Task: estimate the DFT-r2SCAN result for HfNa2O7Si2 (P-1).
Answer: bulk elastic modulus 61 GPa

Task: estimate the DFT-r2SCAN result for CaRh6SiSb3 (P-6m2).
Answer: bulk elastic modulus 170 GPa

Q: What does DFT-r2SCAN give for Sc2ZrZn (P4/mmm)?
A: The bulk elastic modulus is 75 GPa.

Q: What does DFT-r2SCAN give for AuPd6Pt (P4/mmm)?
A: The bulk elastic modulus is 189 GPa.

Task: estimate the r²SCAN+rVV10 result for S (C222_1).
Answer: bulk elastic modulus 12 GPa
When S (amorphous, glassy) is measured, the bulk modulus is 7.9 GPa (273 K).

Q: What does DFT-r2SCAN give for CaPd5Si2 (Immm)?
A: The bulk elastic modulus is 128 GPa.

Q: What does r²SCAN+rVV10 give for C16H14Cl2Cu2N2O2 (P2_1/c)?
A: The bulk elastic modulus is 18 GPa.

Q: What does DFT-r2SCAN give for AlHfIrNi (F-43m)?
A: The bulk elastic modulus is 202 GPa.

Task: estimate the DFT-r2SCAN result for MoNi8 (I4/mmm).
Answer: bulk elastic modulus 235 GPa

Q: What does r²SCAN+rVV10 give for MoSeTe (P6_3mc)?
A: The bulk elastic modulus is 46 GPa.

Q: What does DFT-r2SCAN give for Dy3Cu3Sb4 (I-43d)?
A: The bulk elastic modulus is 84 GPa.

Task: estimate the DFT-r2SCAN result for CaO6SeTi (P-31c).
Answer: bulk elastic modulus 119 GPa

Task: estimate the DFT-r2SCAN result for IrIn2Sn (Cmcm).
Answer: bulk elastic modulus 101 GPa

Task: estimate the DFT-r2SCAN result for AgF6Si (P-1).
Answer: bulk elastic modulus 34 GPa

Task: estimate the DFT-r2SCAN result for Ag2AlSiSr (Imm2).
Answer: bulk elastic modulus 70 GPa

Task: estimate the DFT-r2SCAN result for BIr2Si2Sr2 (C2/m).
Answer: bulk elastic modulus 69 GPa

Task: estimate the DFT-r2SCAN result for Ag5YZn2 (Immm).
Answer: bulk elastic modulus 87 GPa

Task: estimate the r²SCAN+U result for Ba2ClCo2F7 (P2_1/m).
Answer: bulk elastic modulus 64 GPa

Task: estimate the r²SCAN+rVV10 result for Bi2La4SnTe (I-4m2).
Answer: bulk elastic modulus 54 GPa

Q: What does DFT-r2SCAN give for V2Cr2C3 (C2/m)?
A: The bulk elastic modulus is 200 GPa.

Task: estimate the DFT-r2SCAN result for Mg2Ag2Al (C2/c).
Answer: bulk elastic modulus 60 GPa

Task: estimate the DFT-r2SCAN result for O7Ti2Zn3 (Cmc2_1).
Answer: bulk elastic modulus 171 GPa

Q: What does DFT-r2SCAN give for ordered LaMg0.5Zn1.5 (P-3m1)?
A: The bulk elastic modulus is 50 GPa.

Task: estimate the DFT-r2SCAN result for CuNi5S8 (F-43m).
Answer: bulk elastic modulus 105 GPa

Q: What does DFT-r2SCAN give for AlGa2Mg2 (P4/mbm)?
A: The bulk elastic modulus is 61 GPa.

Q: What does r²SCAN+rVV10 give for ordered GaTe0.25Se0.75 (P6_3mc)?
A: The bulk elastic modulus is 30 GPa.

Q: What does DFT-r2SCAN give for Ge2IrMg4Pd (P-6m2)?
A: The bulk elastic modulus is 98 GPa.

Q: What does DFT-r2SCAN give for PtSn2Sr (P2_1/m)?
A: The bulk elastic modulus is 69 GPa.

Task: estimate the r²SCAN+rVV10 result for Ag3SSe3Ta (R3m).
Answer: bulk elastic modulus 24 GPa

Task: estimate the DFT-r2SCAN result for TaZnGa2 (I-4m2).
Answer: bulk elastic modulus 141 GPa

Q: What does DFT-r2SCAN give for Sc2Ni3Al9 (C2/c)?
A: The bulk elastic modulus is 120 GPa.

Task: estimate the DFT-r2SCAN result for quaternary Heusler CoFeSiV.
Answer: bulk elastic modulus 241 GPa